[PBEsol ΔSCF on r²SCAN+rVV10 geometries] bare monoclinic ZrO2(-111), surface Zr atom (bonded to 6 O, and to Cl of the adsorbate; 1.3 Å below the adsorbate-free surface's top heavy atom; one of 3 alike) beside intact adsorbed TiCl4, coverage 0.75 per nm² (remark: its lab check passed, but had no case like this; less sure for a transition metal in a compound): ΔE_B(Zr 3d5/2) relative to the substrate line = 0.06 eV